At the PBEsol level, the (100) facet of Ca₂Ag₃In₂ [#12] (t_film = 5.1 Å) shows a workfunction of 3.4 eV.